Crystal	Symmetry	Functional	Remark	Energy of mixing from TiAlBr6 and TiAlCl6 in the R-3 structure [meV/atom]
triclinic AlTiBr₅Cl	No. 1	MACE-MPA-0 (machine-learned potential)	doubtful: the cells may differ in a second way, such as a distortion that only some of them made, so their differences needn't come from the stated change	3.877